Calculated properties

| Formula | Case | Method | Remark | Harmonic wavenumber (intensity-weighted mean) [cm-1] |
|---|---|---|---|---|
| bare α-quartz SiO2(0001), closed by siloxane bridges | band of the umbrella of CH3 bonded to Si (3 modes per cell) at the reacting site after the step SiMe3(NMe2) → SiMe3* + NMe2*, 1.4 nm² cell | DFT (PBEsol) | such values missed their lab check in r2SCAN+rVV10; the product may have lower forms | 1208 |